Within DFT-LDA, rutile-type TiO2 ((111)-oriented single-domain C2/c film, biaxial misfit strain u_m = +2%, parent rutile axes ordered a ≤ b, 0 K, fixed-strain boundary conditions) (remark: the same calculation in r2SCAN+rVV10 missed its lab check; functionals give different space groups; undoped rutile TiO2 comes out much too soft) is found to have a large-signal out-of-plane permittivity over ±1 MV/cm of 251, an out-of-plane induced polarization at 1 MV/cm of 22.09 μC/cm2 and a dielectric energy storage density under a field of 1 MV/cm perpendicular to the film of 10.56 J/cm³. Within r2SCAN+rVV10, a rutile TiO2/GeO2 (001) superlattice (1 and 3 cation planes in turn, stress-free, space group Cmmm) (remark: not checked against measurements) is found to have an O contribution to the valence band maximum of 1, a fractional contribution of titanium to the conduction band edge of 0.79, a fractional contribution of germanium to the conduction band edge of 0.16 and a fractional contribution of oxygen to the conduction band edge of 0.05. wurtzite Al0.67Sc0.33N with P on 8.33% of the anion sites (stress-free, one quasi-random Al32Sc16P4N44 cell) was studied in DFT-LDA, where its static dielectric constant in the c-plane, strain-clamped equals 10.99 and its ε_33^S (static) equals 14.81. An interstitial zinc atom in diamond (carbon) (in the lowest-energy configuration along its migration path) was studied in r²SCAN (remark: this method missed its lab check), where its principal value of the isotropic elastic dipole tensor, P, for q = +2 and E_F = E_VBM (positive = expansive) equals 45.9 eV. Within r2SCAN+rVV10, Ag_5 cluster on low-cristobalite SiO2(101) with 4.9 single silanol groups per square nanometre (minimum-energy configuration found, non-reacted with the surface) (remark: this method missed its lab check; may include a change of the surface itself; the flat form isn't level) is found to have a ΔE for detaching one adatom to infinite separation on the surface of 1.53 eV. Within HSE06 on r2SCAN geometries, As substituting for O at the I2 intrinsic stacking fault on (0001) in zinc oxide (ZnO) (space group P63mc) (charge state -1) (remark: not checked against measurements) is found to have a dopant segregation energy at the site closest to the fault plane, taken from the side of the polar fault with the lower dopant energy, negative values meaning segregation is favored of -0.083 eV. the gas-phase dissociative ionization e⁻ + SiHMeCl2 → SiHCl2⁺ + CH3 + 2 e⁻ was studied in CCSD(T)//ωB97X-D3(BJ) (remark: not checked against measurements), where its thermochemical onset at 0 K equals 11.74 eV. clean, flat Si-terminated B20-CoSi(111) surface (as-cut d_12 = 0.24 Å, second layer (Co), 1x1 surface unit cell) was studied in r²SCAN (remark: not checked against measurements; leaves out conduction by topological surface states; a lower electronic state was found but not used), where its interband reflection probability of electrons equals 0.32. Vacancy-assisted ruthenium migration in tantalum nitride (TaN) (space group P-6m2) (N-site substitutional–vacancy pair, vacancy also on the N site) was studied in optB86b-vdW on r2SCAN geometries (remark: not checked against measurements; activation energies built on it missed their lab check), where its migration energy in the (001) plane equals 3.81 eV, its E_m (3D), upper bound equals 4.90 eV and its highest saddle-point energy for solute jumps, relative to the most stable solute–vacancy pair equals 1.69 eV. the surface reaction CHCCH(a) → CHC(a) + CH(a) over Si-terminated PtSi(011) (axes b < a < c) was studied in rev-vdW-DF2 (remark: this method missed its lab check), where its activation energy from the adsorbed reactant equals 3.02 eV. Within optB88-vdW//rev-vdW-DF2, CHCHCH(ads) → C2H2(ads) + CH(ads) on Ni(111) (remark: not checked against measurements) is found to have a Δ_rE for separately adsorbed species of -0.23 eV. Within ωB97M-V//ωB97X-D3(BJ), gaseous SiMe(NMe2)2 (name: bis(dimethylamido)(methyl)silicon) is found to have a Si 3p contribution to the orbital occupied by the extra electron at the optimized anion geometry of 47 %, a Si 3s contribution to the orbital occupied by the extra electron at the optimized anion geometry of 18 %, a N 2p contribution to the orbital occupied by the extra electron at the optimized anion geometry of 16 %, a H 1s contribution to the orbital occupied by the extra electron at the optimized anion geometry of 6 %, a C 2p contribution to the orbital occupied by the extra electron at the optimized anion geometry of 6 % and a r_rms of the extra electron's orbital in the relaxed anion of 2.0 Å. Within HSE06 on r2SCAN geometries, an O atom (neighbours Ga at 1.80 Å (which has 4 O), Ga at 1.90 Å (4 O), Zn at 2.01 Å (5 O); 3.42 Å from the defect) at an O vacancy holding two H (charge 0; as two H on metals; the missing O was bonded to 4 In; nearest metals In at 2.1 Å, In at 2.3 Å, In at 2.3 Å, In at 2.5 Å and Zn at 3.5 Å) in amorphous InGaZnO4 of low density (5.53 g/cm³) (remark: such values missed their lab check; a learned potential made the glass; the structure isn't a minimum in HSE06) is found to have a ¹⁷O quadrupolar coupling constant C_Q of 5.31 MHz and a quadrupolar asymmetry of 0.69. Within r2SCAN-D4//ωB97X-D3(BJ), the initial complex formed between RhCl(CO)2 and H2O in the gas phase before the oxidative-addition step that yields RhH(OH)Cl(CO)2 (total electron spin 0) (remark: not checked against measurements) is found to have an enthalpy minus the summed enthalpies of the isolated reactants, all at 298 K of -109.3 kJ mol⁻¹. Within RPBE//rev-vdW-DF2, the reaction (Cp)* → cyclo[CCHCHCHCH]* + H* on Rh(111) precovered with 3.0 I per nm² (1.01 nm² of surface per periodic cell) (remark: not checked against measurements) is found to have a Δ_rE for separately adsorbed species of 0.79 eV. Intact adsorbed BuSH on Mo(110)-(2×1) with 0.5 ML of O in threefold hollow sites (surface coverage 0.89 nm⁻²) was studied in r2SCAN on r2SCAN+rVV10 geometries (remark: at best metastable, as a reacted form is lower), where its surface work function in the presence of the adsorbate equals 4.08 eV.